DFT results

compound, space group, case, method, average volume per atom [Å³ per atom]
Sc4Ir3, R-3m, uniaxial strain ε = -1% along [11-20], PET-OMat-S (machine-learned potential), 18.9